First-principles data

Q: What does r²SCAN give for Nb diffusion along the Mo Σ13(431)[-111] symmetric tilt GB (bcc) (remark: this method missed its lab check)?
A: The ΔE_seg (reference: most stable solute site in bulk Mo, negative = segregation favored) is -0.30 eV.